We ran DFT (r2SCAN) on cesium tellurite (Cs2TeO3) (space group P321) and found that its atomic volume is 26.6 Å³ per atom.